First-principles data

| Formula | Space group | Case | Method | Remark | Result |
|---|---|---|---|---|---|
| MgZn3O4 | P-4m2 | P-for-O substitution (P_O) (next to 4 Zn), 1 in 16 | r2SCAN+rVV10 | doubtful | net μ_spin per cell 0.333 μB; maximum site-projected spin moment 0.093 μB |
| Zr3GeO8 | Cmmm | neutral Zr monovacancy (V_Zr) (site 1 of 2), 24-atom cell | r²SCAN | - | net μ_spin per cell 4 μB; maximum site-projected spin moment 0.928 μB |
| Al5GaAs2Sb4 | C2 | neutral Sb vacancy (next to 3 Al and 1 Ga), 36-atom cell | r2SCAN0 | doubtful | net μ_spin per cell 1 μB |
| CaMgS2 | R-3m | In-for-Mg substitution (In_Mg), 1 in 7 | PBE | - | net μ_spin per cell 1 μB; maximum site-projected spin moment 0.239 μB |
| FeSi-type cobalt monosilicide | - | Zn-for-Si substitution (Zn_Si), 1 in 16 | PBE | doubtful: the moment doesn't fit the electron count, so bands are partly filled on this k-mesh | net μ_spin per cell 0.513 μB; maximum site-projected spin moment 0.050 μB |
| SbBN2 | P-3m1 | C-for-N substitution (C_N) (next to 3 B), 1 in 16 | LDA | - | net μ_spin per cell 1 μB; maximum site-projected spin moment 0.249 μB |
| BaMgMnO3 | C2 | Ga-for-Mg substitution (Ga_Mg), 1 in 6 | PBE | doubtful | net μ_spin per cell 0.041 μB; maximum site-projected spin moment 4.208 μB |
| Ba2SrTi3O9 | P4mm | neutral O vacancy (site 2 of 6), 30-atom cell | r²SCAN | doubtful: the moment doesn't fit the electron count, so bands are partly filled on this k-mesh | net μ_spin per cell 1.763 μB; maximum site-projected spin moment 0.285 μB |
| InGaN2 | Pmc2_1 | neutral Ga monovacancy (V_Ga), 32-atom cell | PBEsol | - | net μ_spin per cell 3 μB; maximum site-projected spin moment 0.434 μB |
| Ba2HfZrO6 | P4/mmm | In-for-Hf substitution (In_Hf), 1 in 4 | PBEsol | doubtful | net μ_spin per cell 0.468 μB; maximum site-projected spin moment 0.022 μB |
| HfZrSe4 | P-3m1 | Br-for-Se substitution (Br_Se) (next to 3 Zr), under +1.5% of biaxial strain in the (0001) plane, 25% Br | rev-vdW-DF2 | doubtful | net μ_spin per cell 0.364 μB; maximum site-projected spin moment 0.166 μB |
| WMoSTe3 | P3m1 | neutral Mo on the S site (Mo_S), 24-atom cell | HSE06 | doubtful | net μ_spin per cell 0.500 μB; maximum site-projected spin moment 0.262 μB |